Computed values

alpha-zinc diphosphide, (001) surface plane, 13.8 Å film
functional: PW91
remark: doubtful: it includes the strain energy of another functional's geometry
surface energy γ: 0.51 J/m2

Ni2Cu (P-3m1), (11-20) surface plane, 3.8 Å film
functional: MEAM (force field)
surface energy γ: 1.73 J/m2

GaAlPSb (P3m1), (11-20) surface, 16.4 Å film
functional: PET-MAD-S 1.6 (machine-learned potential)
surface energy γ: 0.42 J/m2

pyrite-type CdS2 (Pa-3), (001) surface, 9.4 Å film
functional: PBE+rVV10L
remark: doubtful: it includes the strain energy of another functional's geometry
surface energy γ: 0.38 J/m2

CoCu3 (Cmcm), (001) surface, 3.5 Å film
functional: DFT-PBE
remark: doubtful: it includes the strain energy of another functional's geometry
surface energy γ: 2.05 J/m2

NaAgClBr (R3m), (11-20) surface plane, 6.1 Å film
functional: DFT (LDA)
remark: doubtful: it includes the strain energy of another functional's geometry
surface energy γ: 0.38 J/m2

InGaAlP3 (Cm), (010) surface plane, 7.9 Å film
functional: WC
remark: doubtful: it includes the strain energy of another functional's geometry
surface energy γ: 0.85 J/m2

CoTi (Pm-3m), (110) surface, 16.6 Å film
functional: DFT-PBE
remark: doubtful: it includes the strain energy of another functional's geometry
surface energy γ: 1.57 J/m2

ZnSiO3 (C2/m), (100) surface, 17.8 Å film
functional: PBE+U
remark: doubtful: it includes the strain energy of another functional's geometry
surface energy γ: 1.90 J/m2

Cd2STe (P3m1), (11-20) surface plane, 4.3 Å film
functional: PET-OMAD-S (machine-learned potential)
surface energy γ: 0.21 J/m2

Li2MgZrO4 (I-4m2), (100) surface, 4.2 Å film
functional: DFT-PBEsol
surface energy γ: 0.86 J/m2

half-Heusler LuNiSb (F-43m), (110) surface, 10.9 Å film
functional: MACE-MPA-0 (machine-learned potential)
surface energy γ: 1.13 J/m2

HfZrSe4 (I-4m2), (100) surface, 5.3 Å film
functional: MACE-MPA-0 (machine-learned potential)
surface energy γ: 0.10 J/m2

HfZrCN (P4/mmm), (110) surface, 9.2 Å film
functional: DFT-PBE
remark: doubtful: it includes the strain energy of another functional's geometry
surface energy γ: 1.47 J/m2

Zn5S3Se2 (R3m), (11-20) surface, 3.9 Å film
functional: PET-OMat-S (machine-learned potential)
surface energy γ: 0.25 J/m2

Ti3AlN4 (P3m1), (11-20) surface plane, 6.4 Å film
functional: PET-OMAD-S (machine-learned potential)
surface energy γ: 1.86 J/m2

Pd (Fm-3m), (111) surface, 17.9 Å film
functional: LDA (VWN)
remark: doubtful: it includes the strain energy of another functional's geometry
surface energy γ: 1.88 J/m2
measured: Pd (fcc, Fm-3m): mean surface energy = 2.1 J/m²

Zn2CdO3 (Cmc2_1), (100) surface plane, 5.1 Å film
functional: DFT-PBE
surface energy γ: 0.85 J/m2

B2 HfRu (Pm-3m), (110) surface, 13.8 Å film
functional: PET-OMAD-S (machine-learned potential)
surface energy γ: 2.33 J/m2

SrLi4CTe (R3m), (11-20) surface, 6.4 Å film
functional: DFT-PBEsol
remark: doubtful: it includes the strain energy of another functional's geometry
surface energy γ: 0.48 J/m2

PtSb2 (P-3m1), (10-10) surface, 10.4 Å film
functional: PET-OMAD-S (machine-learned potential)
surface energy γ: 0.87 J/m2

Na2LiGa3S3Se3 (P31m), (10-10) surface plane, 11.1 Å film
functional: DFT-PBE
remark: doubtful: the cells may differ in a second way, such as a distortion that only some of them made, so their differences needn't come from the stated change
surface energy γ: -0.15 J/m2

Ti2Sn (P63/mmc), (11-20) surface, 9.4 Å film
functional: DFT-PBEsol
surface energy γ: 1.54 J/m2

TiSi (Cmmm), (100) surface, 9.1 Å film
functional: DFT-PBE
surface energy γ: 1.60 J/m2